DFT results

| Formula | Case | Method | Remark | Si-H bond length in the transition state (breaking bond) [Å] | Magnitude of the imaginary frequency at the transition state in the rigid-slab approximation [1/cm] | q_ads(TS), net Bader charge [e] | E_ZPE(TS) − E_ZPE(IS) [eV] |
|---|---|---|---|---|---|---|---|
| elementary step SiH₃CH₃* → SiH₂CH₃* + H* on CoSi(100) (Co/Si termination, CH₃ precoverage 6.8 nm⁻²) | 1.17 nm² cell | rev-vdW-DF2 | the layer rearranges into a higher form than its reference, and a lower one may exist | 2.41 | 499 | -0.16 | -0.09 |
| the reaction Si3H8* → SiH3SiHSiH3* + H* on Ni-terminated δ-Ni2Si(100) (axes b < a < c) precovered with 2.9 CH2CHCH2 per nm² | 1.05 nm² cell | rev-vdW-DF2 | the layer rearranges into a higher form than its reference, and a lower one may exist | 2.14 | 261 | 0.04 | -0.05 |